Calculated properties

A freestanding nanowire (growth direction [0001], diameter 0.61 nm) of tungsten carbide WC (space group P-6m2) (modeled as a periodic W4C4 cell of 8 atoms) was studied in r²SCAN (remark: not checked against measurements; partly reconstructed from the ideal cut; magnetic here, unlike the bulk, perhaps spuriously), where its formation energy per atom relative to the parent bulk crystal at 0 K equals 1.454 eV atom⁻¹ and its surface excess energy based on nominal area at 0 K equals 3.41 J/m2.

An O atom (bonded to 3 In and 1 Ga at 1.87 to 2.20 Å) in InGaZnO4 (amorphous, quench rate = 270 K/ps) (pristine, quenched model 4) was studied in LAK on r2SCAN geometries (remark: such values missed their lab check; a learned potential made the glass), where its ¹⁷O NMR quadrupolar coupling parameter C_Q equals -1.57 MHz.

A Ga atom (bonded to 4 O; 3.69 Å from the defect) (the lower in coupling of 2 such) at an O vacancy holding two H (charge +2; as one H on metal and a hydroxyl; the missing O was bonded to 4 Ga; nearest metals Ga at 1.8 Å, Ga at 2.1 Å, Ga at 2.2 Å, Ga at 2.4 Å and Ga at 3.3 Å) in glassy Ga2O3 was studied in HSE06 on r2SCAN geometries (remark: such values missed their lab check; a learned potential made the glass), where its nuclear quadrupole coupling constant C_Q of ⁷¹Ga equals -19.7 MHz.

Within r2SCAN+rVV10, the band of the rock of CH3 bonded to C (mixed with the C-C stretch of CH2 bonded to C and Si; skeletal bend at Si bonded to C, two Cl and O; the lower in wavenumber of 2 such; one mode per cell) at the reacting site after the step O-H* + Si(nPr)Cl3 → O-Si(nPr)Cl2* + HCl on SiO2(101) (α-cristobalite, 4.9 single silanols/nm²) (supercell cross-section 1.6 nm²) (remark: not checked against measurements; the product may have lower forms) is found to have an out-of-plane IR intensity per cell of 0.0 km/mol.